Computed values

r²SCAN predicts that YPtAs (P-6m2) has an average volume per atom of 20.3 Å^3/atom.
r²SCAN predicts that MoCuSi (P4/nmm) has an average volume per atom of 13.1 Å^3/atom.
r2SCAN+rVV10 predicts that La₃CoC₄ (C2/m) has a net magnetic moment μ of 0.00 Bohr magnetons per atom.
r²SCAN gives RbSc4Zr3N8 (P2/m) a crystal elongation from the Wulff construction of 1.13, a particle flatness (Wulff model) of 5.17, a relative area of the most exposed facet family in the Wulff construction of 72 %, an average surface energy of the equilibrium crystal shape of 0.58 J/m2, a 5 nm particle formation energy of -1.807 eV per atom and a degree of sphericity of the equilibrium crystal habit of 0.56.
r²SCAN predicts that CuAl5O9 (P-3) has a K_0 of 246 GPa.
r2SCAN+rVV10 gives Bi2V2WMoO14 (P-1) an average volume per atom of 12.8 Å^3/atom.
r²SCAN predicts that Nd₂Ni₂Al (Immm) has an average volume per atom of 20.0 Å^3/atom.
r²SCAN gives Co₂GaGe (P2₁) a modulus of rigidity (G) of 100 GPa and a modulus of elasticity of 251 GPa.
r2SCAN+rVV10 gives Cs2TiTe3 (Cmcm) an average volume per atom of 41.8 Å^3/atom.
r²SCAN predicts that the (001) surface of Ni25RhPt5AuGe30BAs (Pm) (no spin) has a surface energy σ of 1.33 J/m2.
r²SCAN gives a neutral Cu-site vacancy in Hf₃Pt₂CuIn₂Sb (I-4m2) (Cu-rich limit) a formation energy of 2.55 eV.
r²SCAN predicts that Rh (Cmcm) has a density of 12.26 g/cm3, a formation energy with respect to competing phases of 76 meV per atom, a cohesive energy (E_coh) of 5.36 eV per atom and a density of states at the Fermi level of 1.40 per eV per atom. As measured, Rh (Fm-3m) has a density of 12.44 g/cm³ (298 K) and a cohesive energy of 5.76 eV per atom (heat of sublimation).
r²SCAN gives Hf₄C₃N (R-3m) a formation energy of -1.34 eV per atom.
r²SCAN predicts that CrSi₂O₇ (C2) has a density of 2.37 g/cm3, a formation energy with respect to competing phases of 36 meV per atom and a cohesive energy (E_coh) of 5.72 eV per atom.
HSE gives LiMgScTeO6 (R3) a calculated E_g^dir of 5.27 eV.
HSE06+D3 predicts that W₃Mo₆Se₄S₃₈ (C2) has a net magnetic moment μ of 0.00 Bohr magnetons per atom.
r2SCAN+rVV10 gives AgMgPS4 (Pc) an average volume per atom of 21.4 Å^3/atom.
r²SCAN gives CuAlO₂ (I-4m2) a net magnetic moment μ of 0.00 Bohr magnetons per atom.
HSE gives TaNF₂ (P6₃/mmc) a calculated E_g^dir of 1.87 eV and a calculated fundamental gap including spin–orbit effects of 1.68 eV.
r²SCAN gives AlTaO4 (P2/c) a modulus of rigidity (G) of 112 GPa and a modulus of elasticity of 289 GPa.
r²SCAN gives Tb₅ZrN₆ (P6₃/mmc) a density of 9.34 g/cm3, a formation energy with respect to competing phases of 62 meV per atom and a density of states at the Fermi level of 0.10 per eV per atom.
r2SCAN+U gives Li₂ZnMo₂O₈ (P1) a density of 3.38 g/cm3 and a formation energy with respect to competing phases of 40 meV per atom.
r2SCAN+rVV10 gives BaSrC3 (P-1) a modulus of rigidity (G) of 27 GPa and a modulus of elasticity of 70 GPa.
r2SCAN+U gives Mo₅O₁₂ (R-3c) an average surface energy of the equilibrium crystal shape of 0.51 J/m2, a relative area of the most exposed facet family in the Wulff construction of 96 %, a particle flatness (Wulff model) of 1, a crystal elongation from the Wulff construction of 1.02, a degree of sphericity of the equilibrium crystal habit of 0.82 and a 5 nm particle formation energy of -1.890 eV per atom.
r²SCAN predicts that Sc3HfHgB7 (P-3m1) has a formation energy of -0.86 eV per atom.
r²SCAN gives the (001) surface of CuZn2InSe4 (I-42m) a surface energy σ of 0.55 J/m2.
r²SCAN predicts that Ho₈Mg₅Ni₆ (P4/mbm) has a modulus of rigidity (G) of 24 GPa and a modulus of elasticity of 62 GPa.
r2SCAN+rVV10 gives the (121) surface of Yb₃SiO (Pnma) a surface energy σ of 1.23 J/m2.
HSE predicts that V₈O₉ (P-1) has an average volume per atom of 10.1 Å^3/atom.
RPBE gives the (010) surface of YMg₂Ni (Cmcm) (slab: large) a hydrogen adsorption energy calculated with the RPBE functional of -0.01 eV, an adsorption energy of CO calculated with the RPBE functional of -0.36 eV and a RPBE adsorption energy of H relative to that of CO of 0.35 eV.
r²SCAN gives tetragonal BaO₂ (I4/mmm) a STH binding energy of 0.94 eV and an energy of the self-trapped hole level above the valence band maximum of 2.14 eV.
HSE gives Hg₂Sb₂O₇ pyrochlore a calculated E_g^dir of 1.74 eV.